A15 V3Al was studied in optB88-vdW, where its net spin moment equals 0.21 μB per atom. Sr2MgNiIn6 in P-3m1 was studied in SevenNet-0 (machine-learned potential) (remark: without LO-TO splitting), where its highest phonon wavenumber at q = 0 (without LO–TO splitting) equals 196 cm-1. Within GGA-PBEsol, a substitutional indium impurity at the aluminum site (4-fold site) in Sr2Pt4CuAl3 in P-4m2 (1/12 substitution) is found to have a substitution energy of 0.57 eV. Within DFT-LDA, the (100) surface of HfPt2Cu in Pmmn (9.1 Å film) (remark: doubtful: it includes the strain energy of another functional's geometry) is found to have a surface energy of 2.36 J/m². Within r²SCAN, a neutral oxygen vacancy defect (site 3 of 4) in Sr3Al2Hf3O12 in R3 (40-atom simulation cell) is found to have a mean outward relaxation of the nearest neighbours around the defect of -0.031 Å and a largest displacement of a host atom of 0.114 Å. Cd2SnSiP4 in I-4 was studied in GGA-PBEsol, where its hole effective mass mh* harmonically averaged over directions equals 0.294 m₀, its Hill-averaged shear modulus GH equals 34.26 GPa, its polycrystalline Young's modulus (Hill) equals 88.86 GPa, its C11 equals 105.5 GPa and its C12 equals 55.87 GPa. Within r²SCAN, the (001) surface of Li2TeS3 in P21/c (7.7 Å film) is found to have a valence band maximum below the vacuum level of 5.79 eV. Pd6Au2Ag (001) in C2/m (film 7.9 angstroms in thickness) was studied in EAM (force field), where its surface energy equals 1.76 J/m². Within LAK, NaSbSeS in P2/m is found to have an E_onset (α = 10 μm⁻¹) of 2.044 eV, a reflectance at 589 nm of 35.36 %, a refractive index at 589 nm of 3.865, an extinction coefficient at 589 nm of 0.498, a refractive index at 193 nm of 0.921 and an extinction coefficient at 193 nm of 2.232. MgCd3SSe3 in P1 was studied in AM05, where its calculated Eg equals 1.17 eV. The (001) surface of scheelite-type ScVO4 in I41/a (13.2 Å film) was studied in HISS, where its conduction band minimum below the vacuum level equals 4.79 eV. A neutral phosphorus vacancy defect (site 3 of 3) in In5P3AsSb in Cm (30-atom supercell, elemental reference states) was studied in SCAN+rVV10 (remark: doubtful: it includes the strain energy of another functional's geometry), where its formation energy equals 2.73 eV.